Simulation summary

We ran r²SCAN+U on Fe2ScSnO6 (P1) and found that its slope of Eg versus pressure is -12.0 meV/GPa, its calculated band-gap deformation potential dE_g/d ln V is 2.23 eV, its calculated dE_g^dir/d ln V is 1.83 eV, its d ln μ/d ln V of the magnetic moment μ is 0.13 and its bulk modulus is 185 GPa. We ran DFT-r2SCAN on Ca2ZrRuO6 (P21/c, #14) and found that its electronic density of states at the Fermi level N(EF) is 0.10 per eV per atom. We ran r²SCAN+rVV10 on C20H32Cl9In3P4 (P1, #1) and found that its bulk modulus B0 is 10 GPa. When Ag2BeSiS4 (I-4, #82) is calculated with DFT-HSE06, the calculated energy gap is 3.39 eV. When C7H10N2O5 (P21, #4) is calculated with r²SCAN+rVV10, the me*[100] is 6.5 mₑ and the conduction-band effective mass along b is 9.8 mₑ. When NaAuS4O14 (P21/c) is calculated with DFT-r2SCAN, the Au 5d orbital occupancy per atom is 8.9, the occupied Au 5d band center relative to the valence band maximum is -3.30 eV, the S 3p orbital occupancy per atom is 1.4, the occupied S 3p band center relative to the valence band maximum is -6.32 eV, the O 2p orbital occupancy per atom is 4.8 and the occupied O 2p band center relative to the valence band maximum is -2.95 eV. When LaMg4Si2 (P42/mnm, #136) is calculated with DFT-r2SCAN, the absorption cross section per unit volume of a small sphere in water from 400 to 700 nm is 15 μm²/μm³ and the absorption cross section per unit volume of a small sphere in water from 700 to 1350 nm is 5.8 μm²/μm³. When C16H15NO2S (P-1, #2) is calculated with r²SCAN+rVV10, the electron mass 6° off the a-axis is 8.7 mₑ and the electron effective mass at 4° from the b axis is 29 mₑ. When Ba2AgAuSb2 (P-6m2, #187) is calculated with r²SCAN+rVV10, the bulk modulus B0 is 50 GPa. We ran DFT-r2SCAN on ZnGa3Al12 (P4/mmm) and found that its Drude plasma energy ħΩ_p is 10.79 eV, its vF,rms is 14.0 ×10⁵ m/s, its λ × ρ0 is 6.24 ×10⁻¹⁶ Ω m², its minimum unscreened plasma frequency is 10.52 eV, its ωp,max is 10.92 eV and its resistivity scaling figure of merit ρλ for the best axis is 6.06 ×10⁻¹⁶ Ω m². We ran r²SCAN+rVV10 on magnesium hexafluoroarsenate (P-1, #2) and found that its bulk modulus B0 is 27 GPa. When MnCr2HfS6 (R3, #146) is calculated with DFT-r2SCAN, the Mn-site Vzz is 0.62 ×10²¹ V/m², the Mn quadrupolar asymmetry parameter ηQ is 0.00, the absolute value of eQV_zz/h at the manganese nucleus is 4.91 MHz, the highest ν_NQR(Mn) is 1.47 MHz, the Hf-site Vzz is 1.63 ×10²¹ V/m² and the Hf quadrupolar asymmetry parameter ηQ is 0.00.